First-principles data

Gd(BF$_{4}$)$_{3}$ (P6$_{3}$/m) by r²SCAN -> shortest B–F distance 1.33 Å, shortest Gd–F distance 2.34 Å